Calculated properties

Compound  Symmetry  Case  Theory  Remark  Result
Sn₈GePb₇  P-4  -  WC  -  electronic density of states near the Fermi level (within about 0.4 eV) 0.203 states/eV per atom
hcp Si  P63/mmc  -  r²SCAN+rVV10  -  electronic density of states near the Fermi level (within about 0.4 eV) 0.368 states/eV per atom; energy per atom referenced to the Pm-3m structure 216.0 meV/atom
Sn2BiTeSe3  C2  -  v2-sregTM  -  electronic density of states near the Fermi level (within about 0.4 eV) 0.280 states/eV per atom
Hf₃PtSe₈  P-3m1  under biaxial strain of -4.5% in the (0001) plane, other dimensions fixed  rev-vdW-DF2  -  electronic density of states near the Fermi level (within about 0.4 eV) 0.199 states/eV per atom; ΔE vs. the undeformed cell 50.57 meV/atom; average in-plane stress (tensile positive) -7.680 GPa
Na₃Li₃Zn₂NiO₆  P31m  -  PBEsol+SOC  doubtful: the average over energy may be far from the value at the Fermi level itself, and can even change the other way  electronic density of states near the Fermi level (within about 0.4 eV) 0.254 states/eV per atom
Ru₃GaGe₂  P6₃/mmc  -  SCAN+rVV10  -  electronic density of states near the Fermi level (within about 0.4 eV) 1.162 states/eV per atom
Ru₂MoAl₇Co  Cm  -  PBEsol+SOC  -  electronic density of states near the Fermi level (within about 0.4 eV) 0.527 states/eV per atom; highest spin magnetic moment among all atomic sites 1.145 Bohr magnetons; maximum absolute local orbital moment 0.090 Bohr magnetons
Ni3P-type Ta₃Ge  -  ε_biax = -1.5% in the (001) plane  r2SCAN  -  electronic density of states near the Fermi level (within about 0.4 eV) 0.595 states/eV per atom; ΔE vs. the undeformed cell 9.026 meV/atom; average in-plane stress (tensile positive) -5.476 GPa